{"formula": "Ba-Au-In compound BaAu2In5", "sg": "C2/m, no. 12", "xc": "r2SCAN", "field gradient Vzz (Ba) [×10²¹ V/m²]": 7.41, "field gradient's asymmetry (Ba)": 0.12, "quadrupole coupling size (Ba) [MHz]": 42.3, "highest NQR line (Ba) [MHz]": 21.2}
{"formula": "C7H8ClN3O4", "sg": "Cc, no. 9", "xc": "r2SCAN+rVV10", "mean Bader basin volume (C) [Å³]": 8.6, "mean Bader basin volume (H) [Å³]": 4.5, "mean Bader basin volume (O) [Å³]": 16.1, "mean Bader basin volume (N) [Å³]": 12.4, "mean Bader basin volume (Cl) [Å³]": 29.5}
{"formula": "La-Y-Sc compound LaY15Sc4", "sg": "P4/mmm, no. 123", "xc": "r2SCAN", "nearest neighbours (Y–Sc) [Å]": 3.50, "nearest neighbours (Y–Y) [Å]": 3.52, "nearest neighbours (La–Y) [Å]": 3.54}
{"formula": "MgCoMn3O8 (magnesium cobalt manganese oxide)", "sg": "R-3m, no. 166", "xc": "r2SCAN+U", "nearest neighbours (Mn–O) [Å]": 1.90, "nearest neighbours (Mg–O) [Å]": 2.06, "nearest neighbours (Co–O) [Å]": 2.12}
{"formula": "Cs3NaNp2S6 (cesium sodium neptunium sulfide)", "sg": "C2/m, no. 12", "xc": "r2SCAN+rVV10", "mean Bader basin volume (Cs) [Å³]": 35.7, "mean Bader basin volume (Na) [Å³]": 9.7, "mean Bader basin volume (Np) [Å³]": 19.5, "mean Bader basin volume (S) [Å³]": 32.8}
{"formula": "C26H24CuN6O6", "sg": "P-1, no. 2", "xc": "r2SCAN+rVV10", "electrons per atom (filled shells, N 2p)": 3.5, "band centre from the valence band top (filled shells, N 2p) [eV]": -5.07, "electrons per atom (filled shells, H 1s)": 0.6, "band centre from the valence band top (filled shells, H 1s) [eV]": -6.36, "electrons per atom (filled shells, Cu 3d)": 9.3, "band centre from the valence band top (filled shells, Cu 3d) [eV]": -2.12}
{"formula": "Ba-Pt compound Ba7Pt5", "sg": "C2/m, no. 12", "xc": "r2SCAN", "mean Bader basin volume (Ba) [Å³]": 31.0, "mean Bader basin volume (Pt) [Å³]": 41.8}
{"formula": "La-Ir-Pd compound La8Ir5Pd", "sg": "I-4, no. 82", "xc": "r2SCAN", "formation energy [eV/atom]": -0.8}
{"formula": "Y-Co-Ag compound Y4CoAg3", "sg": "P4/mmm, no. 123", "xc": "r2SCAN", "bulk modulus [GPa]": 72}
{"formula": "CaMg30NiO32 (calcium magnesium nickel oxide)", "sg": "P4/mmm, no. 123", "xc": "r2SCAN+U", "other spins edge below the valence band top [eV]": 0.83, "other spins edge above the conduction band bottom [eV]": 0.70}
{"formula": "SrIrGa3", "sg": "Cmcm", "xc": "r2SCAN", "formation energy [eV/atom]": -0.6}
{"formula": "As2Se5", "sg": "Fdd2, no. 43", "xc": "r2SCAN+rVV10", "field gradient Vzz (As) [×10²¹ V/m²]": -15.8, "field gradient's asymmetry (As)": 0.17, "quadrupole coupling size (As) [MHz]": 119, "highest NQR line (As) [MHz]": 59.6}
{"formula": "La-Sc-Zn compound LaScZn3", "sg": "Cmcm, no. 63", "xc": "r2SCAN", "density [g/cm³]": 5.98}
{"formula": "La-Hf-Nb-Ir compound LaHfNbIr2", "sg": "I-4m2, no. 119", "xc": "r2SCAN", "nearest neighbours (Hf–Ir) [Å]": 2.63, "nearest neighbours (Nb–Ir) [Å]": 2.63, "nearest neighbours (La–Ir) [Å]": 3.45}
{"formula": "C6H10F6N2Si", "sg": "P2/c, no. 13", "xc": "r2SCAN+rVV10", "formation energy [eV/atom]": -1.1}
{"formula": "Y-Ru-Ga compound Y6Ru5Ga", "sg": "Immm, no. 71", "xc": "r2SCAN", "resistivity times mean free path along worst axis [×10⁻¹⁶ Ω m²]": 24.4}